Crystal	Space group	Functional	Cell volume per atom [Å³ per atom]
rhombohedral Ga5N2P2As	R3m, #160	r2SCAN	17.0